First-principles data

1. ordered Hf0.5Ti0.5MoS4 (C2/m): PET-MAD-S 1.6 (machine-learned potential) minimum optical phonon frequency ω_min at the Γ point (imaginary modes negative) -119.4 cm-1